Computed values

* amorphous phase of InGaZnO₄ (3 K/ps quench), metal with a share of the trapped electrons at an O vacancy (charge 0): HSE06 on r²SCAN geometries (remark: such values missed their lab check; a learned potential made the glass) mean absolute ⁷¹Ga quadrupolar coupling constant C_Q over 19 sites where that atom is Ga 22.8 MHz, lowest gallium-71 quadrupolar coupling magnitude C_Q across 19 sites where the atom is gallium 11.6 MHz, largest magnitude of the ⁷¹Ga quadrupole coupling constant C_Q over 19 sites where the metal is Ga 49.6 MHz, 1σ width of the distribution of ⁷¹Ga quadrupolar coupling magnitudes C_Q over 19 sites where that atom is gallium 9.0 MHz